With harmonic transition-state theory on r2SCAN+rVV10//rev-vdW-DF2, we obtain for SiH3OC(CH3)(CHC(CH3)(O))* → SiH2OC(CH3)(CHC(CH3)(O))* + H* on Mo(321) (remark: the same calculation in rev-vdW-DF2 missed its lab check on barriers; a lower, chelated state may have been missed; it probably has a faster way to split) a decadic logarithm of the forward rate coefficient in s⁻¹ at 200 °C of 11.5, a decadic logarithm of the forward rate coefficient in s⁻¹ at 300 °C of 11.8 and a decadic logarithm of the forward rate coefficient in s⁻¹ at 400 °C of 11.9.
Calculations on the surface reaction cyclo[C(CH(CH2)2)CHCC(CH3)(O)CHCH](a) → cyclo[C(CH(CH2)2)CCHC(CH3)(O)CCH](a) + H(a) on the Ru(10-15) facet with harmonic transition-state theory on RPBE//rev-vdW-DF2 yield a decadic logarithm of the forward rate coefficient in s⁻¹ at 200 °C of 6.2, a decadic logarithm of the forward rate coefficient in s⁻¹ at 300 °C of 7.5, a decadic logarithm of the forward rate coefficient in s⁻¹ at 400 °C of 8.4 and a log₁₀(k_−1/s⁻¹), reverse step, per site with θ = 1 for each reacting adsorbate, T = 300 °C of 6.4.